According to PBEsol, the iron indium gallium oxide FeInGaO4 (Imma) has a N(E) within ~0.4 eV of EF of 0.347 states/eV per atom, a DOS spin polarization near EF of -94.95 % and a highest spin moment of any atom of 3.506 μB. At the HSE12 level, a neutral H interstitial in ZrTiTa2Si8 (Amm2) (36-atom cell) shows a N(E) within ~0.4 eV of EF of 0.322 states/eV per atom. At the N12 level, ZnGeAs2 (P-4m2) shows a N(E) within ~0.4 eV of EF of 0.083 states/eV per atom. At the HSE06 level, neutral V_Sb (site 3 of 5) in Ga2In5As2Sb5 (R3m) (42-site supercell) shows a N(E) within ~0.4 eV of EF of 0.074 states/eV per atom. According to WC, Ba2CuPoO6 (Fm-3m) has a N(E) within ~0.4 eV of EF of 0.341 states/eV per atom. At the r2SCAN level, neutral Mg_Ca in calcium magnesium zinc germanide Ca2MgZn4Ge3 (P-4m2) (30-site supercell) shows a N(E) within ~0.4 eV of EF of 0.197 states/eV per atom. At the r2SCAN level, neutral V_Ni (site 1 of 5) in FePt3Ni8 intermetallic (P2/m) (24-site supercell) shows a N(E) within ~0.4 eV of EF of 0.981 states/eV per atom, a DOS spin polarization near EF of -66.41 %, a net μ_spin per cell of 20.88 μB and a highest spin moment of any atom of 3.337 μB. At the HSE06 level, Al_Sn in hafnium tin antimonide Hf5SnSb2 (C2/c) (substitution level 1/4) shows a N(E) within ~0.4 eV of EF of 0.508 states/eV per atom. At the r²SCAN+SOC level, MoAlB4 (Immm) shows a N(E) within ~0.4 eV of EF of 0.263 states/eV per atom. According to PBEsol, a neutral Sr interstitial in SrAu2ZnGa (I-4m2) (25-atom cell) has a N(E) within ~0.4 eV of EF of 0.390 states/eV per atom. According to HSE06, P_As in barium rhodium tin arsenide BaRh2SnAs (I4mm) (substitution level 1/5) has a N(E) within ~0.4 eV of EF of 0.347 states/eV per atom. At the r²SCAN+rVV10 level, Sn4NbS8Se2 (P-3m1) shows a N(E) within ~0.4 eV of EF of 0.169 states/eV per atom. According to PBEsol, neutral V_Sn in Mg2Au4Sn intermetallic (C2/m) (42-site supercell) has a N(E) within ~0.4 eV of EF of 0.309 states/eV per atom. At the r²SCAN+rVV10 level, neutral V_Ag in nickel silver telluride Ni2AgTe3 (P-3m1) (36-site supercell) shows a N(E) within ~0.4 eV of EF of 0.356 states/eV per atom. According to PBEsol, Magnéli phase Ti6O11 has a N(E) within ~0.4 eV of EF of 0.520 states/eV per atom, a DOS spin polarization near EF of 14.49 % and a highest spin moment of any atom of 0.249 μB. At the HSE06 level, neutral Sn_S in palladium tin sulfide Pd3Sn2S2 (I2_13) (28-site supercell) shows a N(E) within ~0.4 eV of EF of 0.272 states/eV per atom. At the r2SCAN level, Ru_Zn in titanium zinc nitride Ti2ZnN (P6_3/mmc) (substitution level 1/8) shows a N(E) within ~0.4 eV of EF of 0.572 states/eV per atom. At the r²SCAN+rVV10 level, Sb_S in ordered PtS0.25Se1.5Te0.25 (P1) (substitution level 1/4) shows a N(E) within ~0.4 eV of EF of 0.215 states/eV per atom. At the MS2 level, P substituting for Ge in Si4C3Ge (Amm2) (1 in 4) shows a N(E) within ~0.4 eV of EF of 0.086 states/eV per atom. According to HISS, Fe2Co3NiPd2 (P-1) has a N(E) within ~0.4 eV of EF of 0.257 states/eV per atom, a DOS spin polarization near EF of -18.59 % and a highest spin moment of any atom of 3.247 μB. According to HSE06, neutral Ir_Al in Al3NiCoIrZr3 (P3) (27-site supercell) has a N(E) within ~0.4 eV of EF of 0.464 states/eV per atom. At the r²SCAN+rVV10 level, Sn substituting for Al in InAlTe3 (R3m) (1 in 7) shows a N(E) within ~0.4 eV of EF of 0.242 states/eV per atom. According to HISS, neutral V_Sn (site 2 of 3) in Sr2Ir3AgSn4 intermetallic (P-4m2) (30-site supercell) has a N(E) within ~0.4 eV of EF of 0.481 states/eV per atom. According to PBEsol, neutral V_O in Ag2PO4 (I4/mmm) (28-site supercell) has a N(E) within ~0.4 eV of EF of 0.326 states/eV per atom.